a-SiO2 with a surface OH coverage of 4.1 per nm², RuO4 adsorbed on a full inhibitor layer of pivalic acid (bound by tBuCOOH + OH* → C5H9O2* + H2O; 2.8 per nm²), less one molecule per cell,, supercell area 1.45 nm², p_gas = 10 Pa by transition-state theory on r2SCAN+rVV10 (remark: not checked against measurements; one patch of a glass that a learned potential made; the slab has a lower form; with estimated vibrations) -> log10 θ_mol,eq (fractional, non-reactive) at 250 °C -6.8